{"compound": "α-quartz SiO2", "system": "substitutional silver impurity at the silicon site, charge 0, spin 1/2, about C2 symmetry, nucleus: Si with 4 O at 1.61 to 1.65 Å, 1.65 Å from the atom with the most spin, mean of 2 alike", "method": "DD-PBE0 on HSE06 geometries", "remark": "HSE06, which gave the structure, may spread the hole too far", "Voronoi spin population of the atom [electrons]": 0.000}
{"compound": "In-Ga-Zn oxide (amorphous, 1:3:2 metal atomic ratio)", "system": "O atom (of those within 4 Å) whose 1s level changes most at an O vacancy (charge 0)", "method": "LAK with a full core hole on r2SCAN geometries", "remark": "such values missed their lab check; a learned potential made the glass", "16-site average of the O K-edge NEXAFS centroid shift with respect to the same atom in the defect-free cell [eV]": -0.03, "O K-edge XANES centroid shift vs. the same atom without the defect (min of 16 sites) [eV]": -0.39, "first-moment (centroid) shift ΔE of the O K-edge absorption versus the same atom in the defect-free host, highest of 16 sites [eV]": 0.38, "site-to-site variation in the centroid shift of the oxygen K-edge absorption spectrum (1σ, 16 sites) [eV]": 0.20, "site-averaged oxygen K-edge X-ray absorption centroid shift (4 sites bonded to 2 gallium and 1 zinc atoms, each referenced to the same atom without the defect) [eV]": 0.10, "site-averaged oxygen K-edge X-ray absorption centroid shift (3 sites bonded to 1 gallium and 3 zinc atoms, each referenced to the same atom without the defect) [eV]": 0.04}